Computed values

* Ru₅Al₆ in C2/m, monoclinic: HSE06 DOS near EF (about ±0.4 eV) 0.453 states/eV per atom